Calculated properties

- AsBi3KRb3Sr4 (I4mm, no. 107): r²SCAN+SOC mixing enthalpy with respect to I4mm KRb3Sr4Bi4 and I4mm KRb3Sr4As4 8.984 meV/atom